{"compound": "K4OBr2", "space_group": "I4/mmm", "system": "(100) surface, 7.7 Å film", "method": "hybrid DFT (HSE06)", "calculated band gap [eV]": 1.91}
{"compound": "monoclinic iridium diphosphide", "space_group": "P21/c", "method": "LC-ωPBE", "calculated band gap [eV]": 5.76, "experiment": "optical gap 1.1 eV (300 K, direct)"}
{"compound": "tetragonal Cu5Pd4", "space_group": "I4/mmm", "system": "(100) surface plane, thickness t = 8.0 Å", "method": "DFT (r2SCAN)", "calculated band gap [eV]": 0.00}
{"compound": "Rh4Ni3Ge", "space_group": "I4/mmm", "system": "(100) surface, 5.7 Å film", "method": "hybrid DFT (HSE06)", "calculated band gap [eV]": 0.00}